DFT (PBEsol) run on SrHfV2O8 (P-3m1) finished: bulk modulus K = 76 GPa
MACE-MPA-0 (machine-learned potential) run on HgBe₃STe₃ (Amm2, no. 38) finished: bulk modulus K = 62 GPa
DFT (PBEsol) run on intermetallic Ba₄Pt (Pm-3m, no. 221) finished: bulk modulus K = 20 GPa
vdW-DF-cx run on barium platinum oxide (Ba₂PtO₄) (Pbam, no. 55) finished: bulk modulus K = 98 GPa